With ωB97M-V/SMD//B3LYP-D4 with no outer waters, we obtain for aqueous-phase [Rh(NH₃)(H₂O)₅]3+ (octahedral coordination, spin singlet) a Wiberg bond order from Rh to ammonia of 0.54, a lowest Wiberg bond order from Rh to water of 0.28 and a highest Wiberg bond order from Rh to water of 0.37.